Simulation summary

crystal & method & remark & result \\
\hline
Fm$\bar{3}$m Yb(111)/Fm$\bar{3}$m Cu(111) junction, lattice match 2 & r²SCAN+rVV10 & - & work of separation 2.56 J m⁻²; minimum atom–atom distance between film and substrate 2.65 Å; ΔΦ (Yb relative to Cu) -2.10 eV \\
R$\bar{3}$ ZnPdF$_6$(0001)/P3$_1$21 AlAsO$_4$(0001) junction & r²SCAN+rVV10 & - & work of separation 1.53 J m⁻²; minimum atom–atom distance between film and substrate 1.80 Å; interface dipole (ID) -0.164 eV \\
Fm$\bar{3}$m SrF$_2$(110)/R$\bar{3}$m NaYS$_2$(10$\bar{1}$4) junction, lattice match 2 & r²SCAN+rVV10 & - & work of separation 0.824 J m⁻²; minimum atom–atom distance between film and substrate 2.37 Å; interface dipole (ID) -2.02 eV \\
Au(001)/HfO$_2$($\bar{1}$11) (baddeleyite structure) & r²SCAN+rVV10 & this method failed a lab check: a work of adhesion's change between two substrates & work of separation 0.850 J m⁻²; effective work of adhesion min(W$_{sep}$, 2γ_metal) 0.853 J m⁻²; contact angle θ 113 ° \\
P4/nmm BaZrN2(001) on Fm-3m MgO(100) & r²SCAN+rVV10 & - & work of separation 0.694 J m⁻²; minimum atom–atom distance between film and substrate 2.33 Å; interface dipole (ID) -1.75 eV \\
P6$_3$/mmc BN(0001)/I$\bar{4}$2d CuGaS$_2$(110) junction, lattice match 2 & r²SCAN+rVV10 & - & work of separation 0.263 J m⁻²; minimum atom–atom distance between film and substrate 3.22 Å; interface dipole (ID) -0.200 eV \\
Sb(0001)/TaN-terminated TaN(10$\bar{1}$1) (tungsten carbide structure) & r²SCAN+rVV10 & - & work of separation 1.40 J m⁻²; effective work of adhesion min(W$_{sep}$, 2γ_metal) 0.601 J m⁻²; contact angle θ 0 °; equilibrium interfacial distance d$_0$ 2.54 Å \\
I4/mmm CaO2(001) on P21/c ZrO2(11-1) & r²SCAN+rVV10 & - & work of separation 1.00 J m⁻²; minimum atom–atom distance between film and substrate 2.16 Å; interface dipole (ID) -0.589 eV \\